{"compound": "FeMo₃", "space_group": "Fm-3m", "method": "DFT (PBE)", "density [g/cm³]": 9.620, "mean distance to the nearest neighbour [Å]": 2.681, "lattice constant a [Å]": 6.191, "mean distance from Mo to its 8 nearest neighbours [Å]": 2.681, "mean distance from Fe to its 8 nearest neighbours [Å]": 2.681}
{"compound": "YTaBr7Cl", "space_group": "P1", "method": "PBE+D3(BJ)", "density [g/cm³]": 4.475, "mean distance to the nearest neighbour [Å]": 2.535, "lattice constant a [Å]": 6.501, "lattice constant b [Å]": 6.549, "lattice constant c [Å]": 7.788, "mean distance from Cl to its nearest neighbour [Å]": 2.402}